Calculated properties

We ran transition-state theory with Eckart tunneling on ωB97M-V//ωB97X-D3(BJ) on the protonolysis reaction MoO2Cl2(g) + PH3(g) → MoO2(PH2)Cl(g) + HCl(g) (remark: this method missed its lab check on rates) and found that its decadic logarithm of the reaction rate constant in cm³ per molecule per second at 100 °C in the high-pressure limit is -30.8, its decadic logarithm of the reaction rate constant in cm³ per molecule per second at 200 °C in the high-pressure limit is -27.0, its decadic logarithm of the reaction rate constant in cm³ per molecule per second at 300 °C in the high-pressure limit is -24.5 and its decadic logarithm of the reaction rate constant in cm³ per molecule per second at 400 °C in the high-pressure limit is -22.8.
We ran ωB97M-V//r²SCAN+rVV10 on the reaction Ga(CH3)3(g) → Ga(CH3)2* + CH3* (dissociative adsorption; Ga(CH3)2 goes to the N atom and CH3 to the Ga atom) at two bonded surface atoms (bare Ga and bare N) on clean In0.25Ga0.75N(10-10) (1.39 nm² cell) (remark: not checked against measurements; one random arrangement of the alloy) and found that its E_ads of the unreacted molecule (negative = bound) is -1.88 eV and its reaction energy from separated reactants to product is -2.63 eV.
When the reaction Ir(C2H4)2(acac)* → Ir(C2H4)2* + acac* on Ir(211) precovered with 4.4 Al per nm² (1.82 nm² cell, acac: acetylacetonate) is calculated with RPBE//rev-vdW-DF2 (remark: an adsorbed state may be short-lived; the barrier may be far too high, as the path may not begin at the reactant's lowest pose; no saddle was found on the path), the ΔE_max of the proposed path vs. adsorbed reactant is 0.19 eV.
When MoCl4* → MoCl3* + Cl* on Mo(321) precovered with 7.2 Cl/nm² (A = 1.11 nm²) is calculated with rev-vdW-DF2 (remark: this method missed its lab check on clean surfaces' barriers; the saddle has no imaginary mode on a rigid slab; the layer rearranges into a higher form than its reference, and a lower one may exist; the saddle is mainly another motion than the bond's breaking), the apparent activation barrier, referenced to the gas-phase reactant is -3.30 eV and the change in transition-state energy from the clean surface, with both energies relative to the gas is 2.60 eV.
When an ordered monolayer of the carboxylic acid C13H26O2 (R-COOH → RCOO* + H*, R = dodecyl, H* on a surface anion) on bare AlN(10-10) surface (coverage 3.24 molecules nm⁻², 1 per surface cell) is calculated with optB88-vdW on rev-vdW-DF2 geometries (remark: not checked against measurements), the reaction energy per molecule relative to the uncoated surface and gas-phase molecules (negative = favorable) is -5.94 eV.
We ran r²SCAN+rVV10 on bulk zinc blende (F-43m) ZnO (remark: not checked against measurements) and found that its volume per cation is 23.48 Å³ and its E − E_bulk(wurtzite, P63mc) is 17.1 meV per cation.
We ran DD-r²SCAN + one-dimensional multiphonon theory with HSE06 coupling on the (H_i–N_O) defect complex in bixbyite indium sesquioxide (Ia-3) (total magnetic moment 1 μB for q = +3 and 0 μB for q = +2, metastable configuration at q = +3) (remark: it has rearranged away from the named sites; one charge is never the lowest (negative U); the pair isn't bound at some charges; one vibration describes it poorly; other routes probably dominate; depends on where the coupling is taken; such values missed their lab check badly, and real capture can be far faster) and found that its electron capture cross-section σ_n at 300 K via direct multiphonon emission, defect charge q = +3 before capture is 1.1e-17 cm².
When the Be_Ga defect in monoclinic gallia (Wyckoff position 4i, 4-fold coordinated by O, average bond length 1.85 Å) is calculated with HSE06 (remark: a charge may not be stable; a further charge may be stable; not checked against measurements), the max. stable charge state q is 2 e.